First-principles data

| Formula | Symmetry | Method | Vacuum level offset ΔE_vac between the two sides of an isolated layer [eV] |
|---|---|---|---|
| orthorhombic PdSe2 | - | r2SCAN+rVV10 | 0.00 |
| LaOI | P4/nmm, No. 129 | r2SCAN+D4 | 0.00 |
| BeHCl | Cmc21 | r2SCAN+rVV10 | 0.00 |
| YH2Cl | R-3m | r2SCAN+D4 | 0.00 |
| K3Sn5Cl3F10 | Cmcm, No. 63 | r2SCAN+rVV10 | 0.00 |